Computed values

compound; symmetry; method; calculated band gap [eV]
Mg2Cd3SeS4; Cm; HSE06; 2.74